Crystal & Symmetry & Method & Remark & E$_{mix}$ (ref. MgCr$_5$Te$_8$ and MgCr$_5$Se$_8$, both F$\bar{4}$3m) [meV per atom] \\
\hline
MgCr$_5$Te$_3$Se$_5$ & Cm, No. 8 & SevenNet-0 (machine-learned potential) & doubtful: the cell and its end members may not have kept one structure & 11.81 \\